Co₂GeS₄ (Fd-3m) / DFT-r2SCAN / cobalt site moment 0.94 μB / germanium site moment 0.04 μB / sulfur site moment -0.03 μB
Fr₂NaCu₂Cl₆ (C2/m) / r2SCAN+rVV10 / copper site moment 0.33 μB
Rb₃Ac₂PuSe₆ (C2/m) / r2SCAN+rVV10 / plutonium site moment 4.86 μB
MnNiRuGe (F-43m) / DFT-r2SCAN / manganese site moment 3.65 μB / nickel site moment 0.80 μB / ruthenium site moment 0.47 μB
CuPdRh₂O₆ (Cmmm) / DFT-r2SCAN / copper site moment 0.64 μB / palladium site moment 0.11 μB / rhodium site moment 0.34 μB
CoPd₃Pt₄ (I4/mmm) / DFT-r2SCAN / cobalt site moment 2.34 μB / platinum site moment 0.38 μB
KBaMnCl₅ (C2/c) / r2SCAN+U+rVV10 / manganese site moment 4.34 μB
KLiPu₂O₄ (Cmcm) / r2SCAN+U / plutonium site moment 4.34 μB
Ti₂MnCo₅B₂ (P4/mbm) / DFT-r2SCAN / titanium site moment -0.26 μB / manganese site moment 3.32 μB
TiSnSe2 (P-6m2) / DFT-r2SCAN / titanium site moment 0.54 μB / selenium site moment -0.03 μB
Sc₅Co₄In (P4/mmm) / DFT-r2SCAN / indium site moment 0.04 μB
Ba₂AgNi₃F₁₂ (C2/m) / r2SCAN+U / silver site moment -0.55 μB
Cr₂MnFe (Pmmm) / DFT-r2SCAN / manganese site moment 3.26 μB / iron site moment 0.11 μB
Ca₂US₄ (Pbam) / DFT-r2SCAN / uranium site moment 1.90 μB
Ag8MnSe6 (Pmn21) / DFT-r2SCAN / manganese site moment 3.53 μB
C₁₂H₃₂CuLi₂O₁₈ (P1) / r2SCAN+rVV10 / copper site moment 0.65 μB
BaSc(BO₃)₂ (R-3) / DFT-r2SCAN / oxygen site moment 0.12 μB
Cs₂Cu₃CrF₁₂ (R-3m) / r2SCAN+U / chromium site moment 1.67 μB
Mg₃₀ZnTiO₃₂ (P4/mmm) / r2SCAN+U / titanium site moment 1.34 μB
Ag₂MnAuBr₆ (R3) / r2SCAN+U+rVV10 / manganese site moment 4.49 μB / gold site moment -0.08 μB
W2CrMn3 (R-3m) / DFT-r2SCAN / chromium site moment -1.54 μB / manganese site moment 2.20 μB
Ag7RhF12 (R-3) / DFT-r2SCAN / rhodium site moment 0.23 μB
FeCoAl₂ (P4/mmm) / DFT-r2SCAN / iron site moment 1.74 μB / cobalt site moment -0.87 μB
NaGdCr₂O₈ (I-4m2) / DFT-r2SCAN / gadolinium site moment 6.88 μB